DFT results

We ran CCSD(T)//ωB97X-D3(BJ) on the gas-phase dissociative ionization e⁻ + BCl3(SMe2) → BCl2(SMe2) + Cl⁺ + 2 e⁻ (remark: not checked against measurements) and found that its thermochemical threshold at 0 K is 17.66 eV.
We ran CCSD(T)//ωB97X-D3(BJ) on ion-pair production in the gas phase (e + AsOCl → AsCl⁺ + O⁻ + e) (remark: not checked against measurements) and found that its thermochemical threshold at 0 K is 12.80 eV.
When the gas-phase dissociative ionization e⁻ + ZnMe(StBu) → ZnMe + StBu⁺ (rearranged) + 2 e⁻ is calculated with ωB97M-V//ωB97X-D3(BJ) (remark: not checked against measurements), the thermochemical threshold at 0 K is 9.80 eV.
We ran r2SCAN-D4//ωB97X-D3(BJ) on the gas-phase EI fragmentation pathway SnH$_2$F + e⁻ → SnHF + H⁺ + 2e⁻ (remark: not checked against measurements) and found that its thermochemical threshold at 0 K is 15.25 eV.